{"formula": "Cs2CaGeI6", "sg": "Amm2", "xc": "HSE06 with spin-orbit coupling", "HSE06+SOC band gap [eV]": 1.91, "VBM spin splitting (HSE06) [meV]": 4, "Rashba parameter at the valence band maximum (HSE06) [eV Å]": 0.28, "single-axis spin fraction at the valence band edge in HSE06 [%]": 100, "HSE06-calculated overall uniaxial share of spin polarisation at the valence band edge [%]": 100, "CB-edge spin splitting Δc from HSE06 [meV]": 10}
{"formula": "AuScHCl", "sg": "Cmc21", "xc": "HSE06 with spin-orbit coupling", "HSE06+SOC band gap [eV]": 1.78, "VBM spin splitting (HSE06) [meV]": 0.000, "Rashba parameter at the valence band maximum (HSE06) [eV Å]": 0.01, "CB-edge spin splitting Δc from HSE06 [meV]": 322, "Rashba parameter at the conduction band minimum (HSE06) [eV Å]": 1.68, "fraction of the CBM spin texture along a single axis (HSE06) [%]": 94}
{"formula": "Li2GeTe3", "sg": "Cmc21", "xc": "HSE06 with spin-orbit coupling", "HSE06+SOC band gap [eV]": 1.29, "VBM spin splitting (HSE06) [meV]": 20, "Rashba parameter at the valence band maximum (HSE06) [eV Å]": 0.35, "single-axis spin fraction at the valence band edge in HSE06 [%]": 100, "HSE06-calculated overall uniaxial share of spin polarisation at the valence band edge [%]": 100, "CB-edge spin splitting Δc from HSE06 [meV]": 3}
{"formula": "Li2Hg2GeTe5", "sg": "C2", "xc": "HSE06 with spin-orbit coupling", "HSE06+SOC band gap [eV]": 1.12, "ΔSO (HSE06+SOC) [eV]": 0.902, "VBM spin splitting (HSE06) [meV]": 22, "Rashba parameter at the valence band maximum (HSE06) [eV Å]": 0.68, "single-axis spin fraction at the valence band edge in HSE06 [%]": 97, "HSE06-calculated overall uniaxial share of spin polarisation at the valence band edge [%]": 88}